When aniline adsorbed on amorphous Si2N2O with 1.7 NH2, 3.4 OH and 3.4 NH per nm² (1.18 nm² cell) is calculated with transition-state theory on ωB97M-V//r2SCAN+rVV10 (remark: not checked against measurements; one patch of a glass that a learned potential made; the slab has a lower form), the Arrhenius desorption activation energy of the intact molecule at 250 °C is 0.73 eV, the log10 of the rate constant for non-dissociative desorption in s⁻¹ at 150 °C is 8.5, the log10 of the rate constant for non-dissociative desorption in s⁻¹ at 250 °C is 10.2, the log10 of the rate constant for non-dissociative desorption in s⁻¹ at 350 °C is 11.3 and the log10 of the rate constant for non-dissociative desorption in s⁻¹ at 450 °C is 12.1.

When the reaction SiH2F2* → SiHF2* + H* on Ni-terminated δ-Ni2Si(100) (axes b < a < c) is calculated with optB88-vdW//rev-vdW-DF2 (remark: not checked against measurements), the surface reaction energy ΔE, each adsorbate in its own cell is 0.07 eV.

We ran r2SCAN+rVV10//rev-vdW-DF2 on HiPr-amd adsorbed on Si-terminated CoSi2(111) (HiPr-amd: N,N'-diisopropylacetamidine) (remark: the same calculation in rev-vdW-DF2 missed its lab check on binding energies) and found that its adsorption free energy in the harmonic approximation at 200 °C and 10 Pa is -0.23 eV, its adsorption free energy in the harmonic approximation at 300 °C and 10 Pa is 0.07 eV and its adsorption free energy in the harmonic approximation at 400 °C and 10 Pa is 0.37 eV.

We ran HSE06 ΔSCF on r2SCAN+rVV10 geometries on an O atom (in C4H10O3P; bonded to P; accepting an H bond from O) of reacted BuPO3H2 (split into C4H10O3P (on Zr) and H (on O)) on hydroxylated monoclinic ZrO2(-111), with 4.5 bridging OH per nm² (coverage 0.75 per nm²) (remark: its lab check passed, but had no case like this; other products may be lower) and found that its binding energy E_b of the oxygen 1s level with respect to the vacuum level of the surface without adsorbates (calibrated to one measured line) is 535.62 eV and its oxygen 1s core-electron binding energy shift (ΔCEBE) from the same level in the substrate is 0.98 eV.

We ran HSE06 on r2SCAN geometries on a Ga atom (bonded to 5 O; 3.38 Å from the defect) at interstitial H (charge -1; as a hydroxyl; nearest metals Ga at 2.5 Å, In at 2.7 Å, In at 3.0 Å, In at 3.0 Å and In at 3.3 Å) in In-Ga-Zn oxide (amorphous, 3:1:1 metal atomic ratio) (remark: such values missed their lab check; a learned potential made the glass; it may ionize in a larger cell; metals trap two of the electrons, and in HSE06 such forms are almost never as stable as charge +1; includes a lasting rearrangement of the glass) and found that its ⁷¹Ga NMR quadrupolar coupling parameter C_Q is -11.8 MHz.

When the reaction MoO2Br2 → MoO2Br* + Br* at a full inhibitor layer of acetylacetone (enol) (bound by Hacac → C5H7O2* + ½ H2; 3.4 per nm²) on clean (100) surface of TiN (1.78 nm² cell, gas at 10 Pa) is calculated with transition-state theory on optB88-vdW//r2SCAN+rVV10 (remark: not checked against measurements; from a constrained structure, not a true saddle; its electronic state is in doubt; with estimated vibrations), the log k_b (base 10, backward reaction, s⁻¹) at 400 °C is 7.8.

We ran ωB97X-D3(BJ) on gaseous CFCl3⁺ (doublet, in loosely held pieces, cation of: trichlorofluoromethane) and found that its energy of zero-point vibrations is 0.300 eV, its lowest harmonic vibrational wavenumber is 55 1/cm and its highest ν_harm is 1410 1/cm.

When a Ga atom (bonded to 4 O; 3.73 Å from the defect) at interstitial H (charge -1; as a hydroxyl; nearest metals Ga at 2.4 Å, Zn at 2.5 Å, Zn at 2.5 Å, Ga at 2.8 Å and In at 3.0 Å) in In-Ga-Zn oxide (amorphous, 1:4:1 metal atomic ratio) is calculated with HSE06 on r2SCAN geometries (remark: such values missed their lab check; a learned potential made the glass; it may ionize in a larger cell; metals trap two of the electrons, and in HSE06 such forms are almost never as stable as charge +1; the sign means little, as η is near 1), the ⁷¹Ga NMR quadrupolar coupling parameter C_Q is 15.5 MHz.

We ran r2SCAN+rVV10 on the reaction AsH3 → AsH2* + H* (with the H going to the surface's O, opening one of the surface's Si-O bonds) on dried amorphous SiO2 surface exposing strained Si sites (free OH density 1.4 nm⁻²) (1.45 nm² cell) (remark: one patch of a glass that a learned potential made; the slab has a lower form) and found that its H–O separation at the saddle point for the bond that forms is 1.51 angstrom, its As–Si separation at the saddle point for the bond that forms is 2.37 angstrom, its As–H separation at the saddle point for the bond that breaks is 1.59 angstrom, its O–Si separation at the saddle point for the bond that breaks is 2.14 angstrom, its TS imaginary frequency (lower bound) is 1056 1/cm and its zero-point energy correction to the transition-state energy relative to the separated reactants is 0.00 eV.

We ran HSE06-D3(BJ)//r2SCAN+rVV10 on the reaction Al* + 3 F* + NH3(g) → Al vacancy + AlF3(NH3)(g) at a top Al atom (originally bonded to 5 F) on α-AlF3(11-20) (1.39 nm² cell) (remark: not checked against measurements) and found that its total reaction energy per atom removed is 2.09 eV.

We ran RPBE//rev-vdW-DF2 on the reaction cyclo[CCHCHCHCH]* → cyclo[CCCHCHCH]* + H* on Al/Sc-terminated Al3Sc(111) precovered with 13.8 Al per nm² (1.16 nm² cell) (remark: not checked against measurements; the surface itself rearranges; an adsorbed state may be short-lived) and found that its surface reaction energy ΔE, each adsorbate in its own cell is 0.35 eV.

When a B_O center in HZO (space group P-1) (an ordered alloy, on the 2i site with 1 Hf + 2 Zr + 1 O neighbours at a mean 2.20 Å, in the growth that favours it most, with chemical potentials relative to the elements of -0.18 eV for B and -4.2 eV for O) is calculated with r2SCAN with HSE06 band edges (remark: not checked against measurements), the charge-state -2 formation energy (E_F at the VB maximum) is 13.80 eV and the charge-state -3 formation energy (E_F at the VB maximum) is 18.28 eV.